DFT results

Crystal & Space group & System & Functional & Remark & Surface energy [J/m²] & experiment \\
\hline
SnGeS2 & Pmc21 & (001) surface & DFT-r2SCAN & - & 0.14 & - \\
BaPtSn3 & I4mm & (103) surface & DFT-r2SCAN & - & 0.71 & - \\
perovskite LaWN3 & - & (02-21) slab & DFT-r2SCAN & - & 1.46 & - \\
TiNbB2 & Amm2, No. 38 & (001) slab & r2SCAN+rVV10 & - & 3.01 & - \\
Ta3B2 & P4/mbm & (111) surface & DFT-PBEsol & - & 3.61 & - \\
Ba8Sr8ZrTi15O48 & I4mm, No. 107 & (100) slab & DFT-r2SCAN & perhaps lowered by a distortion & 1.92 & - \\
Hf2Se3 & Cc & (31-1) surface & r2SCAN+rVV10 & - & 0.92 & - \\
Bi16SiO19(SO3)7 & P1, No. 1 & (1-21) slab & DFT-r2SCAN & - & 0.43 & - \\
ThNi2Sn2 & P4/nmm, No. 129 & (112) slab, spin-paired calculation & DFT-r2SCAN & - & 1.26 & - \\
TiPd5Si & P4/mmm & (001) surface & DFT-r2SCAN & - & 1.80 & - \\
Zr9C4O2 & C2/m, No. 12 & (100) slab & DFT-r2SCAN & - & 1.96 & - \\
Ho3CBi & Pm-3m, No. 221 & (110) slab & r2SCAN+rVV10 & - & 1.25 & - \\
La3AgGeS7 & P63, No. 173 & (10-10) slab & DFT-r2SCAN & - & 0.63 & - \\
K2NaBP2 & C2/m, No. 12 & (001) slab & DFT-r2SCAN & - & 0.36 & - \\
AlB2-type ZrB2 & P6/mmm & (10-12) surface & DFT-r2SCAN & - & 3.54 & - \\
Be & P63/mmc, No. 194 & (20-21) slab & r2SCAN+rVV10 & - & 2.11 & Be (hcp, P63/mmc): mean surface energy 1 J/m² \\